[DFT (r2SCAN)] Pt-Ag compound PtAg (P-6m2) (remark: without LO-TO splitting): highest zone-center phonon = 178 cm⁻¹
[MACE-MPA-0 (machine-learned potential)] InSr2NaI5Br (P1): volume = 45.1 Å³ per atom
[hybrid DFT (HSE06)] Fe-Al compound FeAl2 (Fddd): theoretical band gap = 0.79 eV
[DFT (r2SCAN)] potassium strontium rhodium hydride KSrRhH6 (F-43m), +3% (110) biaxial strain, out-of-plane dimension fixed (remark: without LO-TO splitting): highest zone-center phonon = 1885 cm⁻¹
[hybrid DFT (HSE06)] AlB2-type yttrium disilicide (remark: without LO-TO splitting): highest zone-center phonon = 419 cm⁻¹
[rVV10] Au2BrI (P-42_1m), at p = 1 GPa (remark: without LO-TO splitting): highest zone-center phonon = 217 cm⁻¹
[rVV10] Zr3HfS3Se5 (P3m1): shear modulus (Hill average) = 23.03 GPa, Young's modulus (Hill average) = 57.16 GPa, elastic constant C11 = 116.2 GPa, elastic constant C12 = 25.43 GPa, elastic constant C13 = 11.67 GPa
[PET-OMat-S (machine-learned potential)] V-Ni-Ag compound VNi2Ag (P4/mmm): bulk modulus = 148 GPa